Q: What does PBEsol on HSE06 geometries give for the model's 8 Si atoms bonded to three Si and one O in the Si in a stack of model 2 of the SiO<sub>2</sub>/Si(110) interface (remark: atoms' shifts narrowly missed their lab check; one small model of the interface; the frozen core made Si's shifts 12% too large in test molecules)?
A: The mean initial-state Si 2p BE shift vs. the mean line inside the Si is 0.47 eV, the lower end of the range of initial-state Si 2p binding energy shifts from the average line inside the Si is 0.20 eV and the max. initial-state Si 2p BE shift (vs. mean BE in the Si interior) is 0.77 eV.

Q: What does PBEsol on HSE06 geometries give for the model's 16 Si atoms bonded to three Si and one O in the Si0.75Ge0.25 in a stack of SiO<sub>2</sub>/Si<sub>0.75</sub>Ge<sub>0.25</sub>(110) strained to Si (remark: atoms' shifts narrowly missed their lab check; one small model of the interface; the frozen core made Si's shifts 12% too large in test molecules)?
A: The mean Si 2p chemical shift (initial state) from the average binding energy in the bulk-like Si<sub>0.75</sub>Ge<sub>0.25</sub> region is 0.31 eV, the lower end of the range of initial-state Si 2p binding energy shifts from the average line inside the Si<sub>0.75</sub>Ge<sub>0.25</sub> is 0.10 eV and the maximum Si 2p BE shift in the initial-state approximation, referenced to the mean BE inside the Si<sub>0.75</sub>Ge<sub>0.25</sub> is 0.53 eV.